Computed values

Zn₅Au (space group P6̄2m) by DFT-r2SCAN => bulk modulus 112 GPa
Hf₂GeSiO₈ (space group I4̄) by DFT-HSE06 => V/N 10 Å3/atom
In₂Zr₆N (space group Fm3̄m), Oᵢ by DFT-r2SCAN => single-atom oxygen binding energy in the host 5.98 eV, volume change on inserting one O atom 0.3 Å3, net spin moment change of the simulation cell after inserting one oxygen atom -7.96 μB
(101̄) monoclinic ZrLi₂O₃ surface (space group C2/c) by DFT-r2SCAN => γ_surf 1.0 J/m^2
V₁₆Zn₁₅CaO₄₈ (space group P1) by DFT-HSE06 => crystallographic density Dx 4.96 g/cc, energy above the convex hull of competing phases 80 meV/atom
(010) NbTaTi surface (space group Fmm2) by DFT-r2SCAN => γ_surf 2.2 J/m^2
Ga₅Ni₃Ca₂ (space group Ibam) by DFT-r2SCAN (remark: the magnetic order is undecided) => net magnetic moment μ 0.0 Bohr magnetons per atom
PdCuRbSe₅ (space group P2₁/m) by DFT-r2SCAN => crystallographic density Dx 5.21 g/cc, energy above the convex hull of competing phases -15 meV/atom, atomisation energy per atom 3.18 eV per atom